Computed values

8H-ZnS in P63mc / r²SCAN / energy above hull: 0.0 meV/atom / cohesive energy: 3.19 eV/atom / density: 4.13 g/cm³; vs experiment: ZnS (phase not stated): density 4.08 g/cm³; ZnS (zinc blende, F-43m): cohesive energy 3.16 eV per atom
chalcopyrite MgGeAs2, free carriers (electrons) / HSE06 with spin–orbit coupling / Seebeck coefficient at 900 K (doping 1e+18 per cm³): -537 μV/K / Seebeck coefficient at 900 K (doping 1e+19 per cm³): -360 μV/K / Seebeck coefficient at 900 K (doping 1e+20 per cm³): -245 μV/K / Seebeck coefficient at 900 K (doping 1e+21 per cm³): -134 μV/K
MgZn2BeO4 in I-42m / r²SCAN / electronic permittivity: 3.50 / ionic permittivity: 4.24 / refractive index: 1.87 / birefringence: 0.004 / reflectance below the gap: 0.092 / electronic polarisability: 8.97 Å³ per formula unit
GeO2 in Cc / r²SCAN / highest polar longitudinal frequency: 1017 cm-1
AcOCl in P4/nmm / r²SCAN / electron Frohlich coupling: 2.53 / electron polaron binding: 111 meV / electron polaron mass: 0.88 m_e / mean longitudinal polar phonon: 43 meV
BaInAlTe4 in P4/nbm / r2SCAN and r2SCAN+rVV10 / electronic permittivity: 6.83 / ionic permittivity: 3.24 / refractive index: 2.61 / birefringence: 0.350 / reflectance below the gap: 0.199 / electronic polarisability: 40.9 Å³ per formula unit
Pd5ZnS in P4/mmm / r²SCAN / phonon-limited resistivity at 300 K: 39.0 μΩ cm
CoMgTeO6 in P-31c / r2SCAN+U / energy above hull: 46 meV/atom / density: 5.37 g/cm³ / formation energy with spin-orbit coupling: -1.535 eV/atom
MnMgB2O5 in P-1, at 300 K / r2SCAN+U / lattice thermal conductivity: 5.3 W/(m K) / isotopically pure lattice thermal conductivity: 5.3 W/(m K) / lattice thermal conductivity in 100 nm grains: 3.9 W/(m K) / lattice thermal diffusivity: 2.0 mm²/s / isochoric heat capacity: 2.61 MJ/(m³ K) / heat capacity weighted anharmonic linewidth percent of frequency: 2.1
S in P3221 / r²SCAN (remark: signs depend on the cell's orientation) / second-harmonic coefficient (d11): 0.39 pm/V
olivine-type Mg2GeS4, at 300 K / r²SCAN / cubic forces at classical thermal displacements percent of harmonic: 17 / four phonon percent of heat carrying phonons scattering: 5 / tunnelling percent of conductivity: 9
barium tin fluoride (BaSn2F6) in C2/c / HSE / electronic permittivity: 2.78 / refractive index: 1.67 / birefringence: 0.066 / reflectance below the gap: 0.063 / electronic polarisability: 14.7 Å³ per formula unit